First-principles data

With r²SCAN+U, we obtain for Bi$_{3}$LuO$_{6}$ (space group Cm, No. 8) a bulk modulus of 59 GPa.
Calculations on Ta$_{8}$Na$_{3}$N$_{12}$ (space group C2/m, No. 12) with r²SCAN yield a bulk modulus of 196 GPa.
Calculations on TiLi$_{2}$SiO$_{5}$ (space group P4/nmm, No. 129) with r²SCAN yield a bulk modulus of 114 GPa.
Calculations on ZnLa$_{2}$BaSe$_{4}$S (space group I4/mcm, No. 140) with r²SCAN+rVV10 yield a bulk modulus of 58 GPa.
Calculations on K2MgB4N4H20 (space group I41/a) with r²SCAN yield a bulk modulus of 14 GPa.
Calculations on Co$_{3}$MnSi$_{4}$ (space group R3, No. 146) with r²SCAN yield a bulk modulus of 229 GPa.
With r²SCAN, we obtain for Nb$_{9}$Ta$_{3}$Ga$_{2}$Sc$_{9}$CoO$_{48}$ (space group P1, No. 1) a bulk modulus of 189 GPa.
Calculations on YGe$_{4}$ (space group P$\bar{3}$m1, No. 164) with r²SCAN yield a bulk modulus of 74 GPa.